Q: What does WC give for Si2COS [Cc] (-1.6% uniaxial strain along [010])?
A: The directional harmonic mean hole mass ⟨1/mh*⟩⁻¹ is 1.173 m_e.

Task: estimate the DFT (LDA) result for Cs2Tl2I3Cl3 [R3m, #160] (+1% biaxial strain in the (0001) plane).
Answer: directional harmonic mean hole mass ⟨1/mh*⟩⁻¹ 0.669 m_e

Task: estimate the rVV10 result for ZrPtS4 (zirconium platinum sulfide) [C2/m, #12] (+1.6% uniaxial strain along [001]).
Answer: directional harmonic mean hole mass ⟨1/mh*⟩⁻¹ 0.802 m_e, ΔE vs. the undeformed cell 1.206 meV per atom and uniaxial stress (tension positive) 1.187 GPa

Q: What does DFT-PBEsol give for ZrTiO4 (zirconium titanium oxide) [P-4m2, #115] (remark: doubtful)?
A: The directional harmonic mean hole mass ⟨1/mh*⟩⁻¹ is 1.548 m_e.

Q: What does rSCAN give for TiSiO4 [F-43m] (remark: doubtful)?
A: The directional harmonic mean hole mass ⟨1/mh*⟩⁻¹ is 1.657 m_e.

Q: What does DFT-PBEsol give for BaTiS2H2 [Pmm2, #25] (on the lattice of BaTiSe2H2)?
A: The directional harmonic mean hole mass ⟨1/mh*⟩⁻¹ is 0.458 m_e.

Q: What does r²SCAN+D4 give for Bi2OSBr2 [P-4m2, #115] (remark: doubtful)?
A: The directional harmonic mean hole mass ⟨1/mh*⟩⁻¹ is 0.755 m_e.

Task: estimate the PBE+D3(BJ) result for W3MoS4Se4 [P3m1] (-3% biaxial strain in the (0001) plane) (remark: doubtful).
Answer: directional harmonic mean hole mass ⟨1/mh*⟩⁻¹ 0.793 m_e